Computed values

formula; symmetry; functional; result; experimental value
TeO2; P4_2/mbc; M11; computed band gap 10.39 eV; TeO2 (amorphous): optical gap 3.37 eV
Co4AuSn5; P4/mmm; PBEsol+DMFT; "largest long-lived d-shell local moment in the paramagnetic state 0.337 μ_B; maximum equal-time d-shell moment 1.379 μ_B; quasiparticle mass enhancement 1.529"; -